Within r²SCAN, As substituted for Si at the coincidence heterointerface between (110)-oriented tetragonal MoSi<sub>2</sub> and (110)-oriented bcc Ta (Γ = 1/1.06 atoms/nm², 3:7 interface supercell, twisted by 24.7°, Ta lattice strained 1.4% and -3.1%) (remark: this method missed its lab check; an idealized interface, with no sites tried inside the Ta; the conductor would break within itself first) is found to have a solute-induced change in the work of separation per solute atom in the Rice-Wang model, solute on the Ta side after fracture (negative = embrittling) of -1.73 eV and a change in work of separation per unit area (solute on the Ta fracture surface) of -0.26 J/m2.
Cr at the Mo(110)/β-Si<sub>3</sub>N<sub>4</sub>(0001) coincidence interface (1.05 nm² of interface per solute atom, surface cell ratio 15:2, relative rotation 19.5°, residual Si<sub>3</sub>N<sub>4</sub> strain 3.6% / 1.5%) was studied in RPBE (remark: the same calculation in r2SCAN missed its lab check; an idealized interface, with no sites tried inside the Si3N4; the fracture surfaces are metastable; the parted face has a broken bond, near which the guest sits; includes a transfer of charge that parted faces wouldn't have), where its solute-induced change in the work of separation per solute atom in the Rice-Wang model, solute on the Si<sub>3</sub>N<sub>4</sub> side after fracture (negative = embrittling) equals -1.28 eV.
Br at the Cu(111)/β-Si<sub>3</sub>N<sub>4</sub>(0001) coincidence interface (0.50 nm² of interface per solute atom, surface cell ratio 9:1, relative rotation 0°, residual Si<sub>3</sub>N<sub>4</sub> strain -0.3% / -0.3%) was studied in GGA-PBEsol (remark: the same calculation in r2SCAN missed its lab check; an idealized interface, with no sites tried inside the Si3N4; the conductor would break within itself first; the fracture surfaces are metastable; includes a transfer of charge that parted faces wouldn't have), where its solute-induced change in the work of separation per solute atom in the Rice-Wang model, solute on the Si<sub>3</sub>N<sub>4</sub> side after fracture (negative = embrittling) equals -1.85 eV.
Within r²SCAN, Sb on the Si site at the coincidence interface between B20 CoSi(001) and N-terminated TiN(111) (1.15 nm² of interface per solute atom, surface cell ratio 6:15, relative rotation 0°, residual TiN strain 1.5% / -2.4%) (remark: this method missed its lab check; an idealized interface, with no sites tried inside the TiN; r2SCAN probably overstates its magnetism; may not be fully relaxed; the host has moments that may be an artifact; the interface was relaxed in a higher electronic state) is found to have a solute-induced change in the work of separation per solute atom in the Rice-Wang model, solute on the CoSi side after fracture (negative = embrittling) of -1.57 eV and a ΔW<sub>sep</sub>/A, solute on the CoSi fracture surface of -0.22 J/m2.
Zr-segregated Ru(0001)/TaN(0001) coincidence interface, with TaN in the WC prototype and Ta-terminated (1.01 nm² of interface per solute atom, surface cell ratio 16:13, relative rotation 13.9°, residual TaN strain 2.2% / 2.2%) was studied in RPBE (remark: the same calculation in r2SCAN missed its lab check; an idealized interface, with no sites tried inside the TaN; the conductor would break within itself first), where its solute-induced change in the work of separation per solute atom in the Rice-Wang model, solute on the Ru side after fracture (negative = embrittling) equals -1.03 eV.
Within r²SCAN, interfacial F in the Cu(111)/Ti-TiN(111) coincidence interface (Ti-terminated TiN) (0.66 nm² of interface per solute atom, surface cell ratio 4:3, relative rotation 30°, residual TiN strain -2.4% / -2.4%) (remark: this method missed its lab check; an idealized interface, with no sites tried inside the TiN; the conductor would break within itself first) is found to have a solute-induced change in the work of separation per solute atom in the Rice-Wang model, solute on the Cu side after fracture (negative = embrittling) of -0.79 eV and a change in work of separation per unit area (solute on the Cu fracture surface) of -0.19 J/m2.
Within GGA-PBEsol, tellurium impurity at the CSL Σ3 (111)[1-10] symmetric tilt boundary in face-centred cubic copper (solute coverage of one atom per 0.66 nm²) (remark: only its sign in r2SCAN was checked against measurements) is found to have a Rice-Wang change in work of separation per solute atom, solute left in its as-cleaved position (negative if embrittling) of -2.38 eV.
F solute at the Σ5(310)[001] STGB in fcc Al (solute coverage of one atom per 1.01 nm²) was studied in RPBE (remark: only its sign in r2SCAN was checked against measurements), where its Rice-Wang change in work of separation per solute atom, solute at its most stable site on either fracture surface (negative if embrittling) equals -1.53 eV.